DFT results

Within HSE06, Ti5Si3 [I4/mcm] is found to have an average DOS within approximately ±0.4 eV of the Fermi level of 0.734 states/eV per atom.

Within AM05, Ge substituting for Si (site 1 of 3) in Sr4GaSi3 [Pmm2] (1 in 12) is found to have an average DOS within approximately ±0.4 eV of the Fermi level of 0.417 states/eV per atom.

Fe substituting for Ti (6-fold site) in TiO [P-62m] (1 in 18) was studied in HSE06, where its average DOS within approximately ±0.4 eV of the Fermi level equals 0.107 states/eV per atom, its spin polarisation in the vicinity of the Fermi level equals 15.11 %, its total magnetic moment per cell equals 4.789 μB and its largest local magnetic moment (spin contribution) equals 3.552 μB.

PdTi₂ [Fmmm, #69] was studied in PBEsol, where its average DOS within approximately ±0.4 eV of the Fermi level equals 0.763 states/eV per atom.

Within PBEsol, a neutral zirconium vacancy (site 1 of 2) in TaZr₃N₄ [R-3m, #166] (calculated in a cell of 32 atoms) is found to have an average DOS within approximately ±0.4 eV of the Fermi level of 0.281 states/eV per atom.

A neutral copper vacancy (next to 2 Al, 4 Cu and 5 Pt) in Al₃Cu₃Pt₄ [P1, #1] (calculated in a cell of 30 atoms) was studied in HSE06, where its average DOS within approximately ±0.4 eV of the Fermi level equals 0.314 states/eV per atom.

Within PBEsol, neutral helium in an interstitial position in Ga₆Ni₂Co [P-3m1, #164] (calculated in a cell of 36 atoms) (remark: doubtful: the cell's symmetry or starting geometry may have kept it from a lower structure) is found to have an average DOS within approximately ±0.4 eV of the Fermi level of 0.464 states/eV per atom.

CoMoVTi [F-43m, #216] was studied in TM, where its average DOS within approximately ±0.4 eV of the Fermi level equals 0.787 states/eV per atom.

Within HSEsol, gallium-site indium (site 1 of 2) in Ga₃Cu₁₁ [Pm, #6] (on 1 of 6 sublattice sites) is found to have an average DOS within approximately ±0.4 eV of the Fermi level of 0.232 states/eV per atom.

Within PBEsol, Bi substituting for Nb in Nb2GaC MAX phase [P63/mmc] (1 in 16) is found to have an average DOS within approximately ±0.4 eV of the Fermi level of 0.426 states/eV per atom.

Within LAK, Ti₃Zr₃Ge₂Si [P-62m, #189] is found to have an average DOS within approximately ±0.4 eV of the Fermi level of 0.591 states/eV per atom.

Within LDA, a neutral silicon vacancy (site 3 of 6) in Si₅C [P-4m2, #115] (calculated in a cell of 48 atoms) (remark: doubtful) is found to have an average DOS within approximately ±0.4 eV of the Fermi level of 0.142 states/eV per atom.